Compound	Symmetry	Theory	Remark	Result
Cs2Ti4O9	C2/m	r²SCAN	-	a-axis lattice thermal conductivity at room temperature (r2SCAN, phonon BTE) 0.98 W/(m K); lattice contribution to the thermal conductivity along b at room temperature (Boltzmann transport, r2SCAN meta-GGA) 4.13 W/(m K); lattice thermal conductivity κL in the c direction at room temperature from the phonon BTE with the r2SCAN functional 2.23 W/(m K); Λ50 at room temperature (phonon BTE, r2SCAN) 8.0 nm; average LTC at room temperature excluding isotope scattering, from r2SCAN Boltzmann transport calculations 2.45 W/(m K); four-phonon (4ph) share of scattering among the phonons responsible for heat transport at room temperature from the Peierls–Boltzmann equation in r2SCAN 7.1 %
PrMn2Ge2	I4/mmm	r2SCAN+DMFT at 600 K with a fixed double counting	4f levels left out	light transmittance τv (metal film, thickness 10 nm, DMFT) 28 %; band gap in the paramagnetic state (DMFT optics) 0.0 eV; DMFT optical conductivity integrated up to 0.5 eV, normalized to the band-structure value 62 %; DMFT absorption coefficient at 5000 nm 17.8 per μm; reflectivity at 5000 nm (DMFT) 75 %; solar absorptance αs of a planar surface (DMFT) 50 %